Simulation summary

PBEsol on HSE06 geometries run on ZB gallium(III) arsenide, Vac_{Ga} defect, charge 0, spin 3/2, about C3v symmetry, nucleus: As with 3 Ga at 2.45 to 2.46 Å, 3.85 Å from the atom with the most spin, mean of 3 alike (remark: not a gapped ground state in this method; the isotropic part lacks core polarization; in a test radical the isotropic part was over 25% off the all-electron value) finished: isotropic ⁷⁵As hyperfine coupling a = 96.4 MHz, axial ⁷⁵As hyperfine coupling b (A∥ = a + 2b) = 28.7 MHz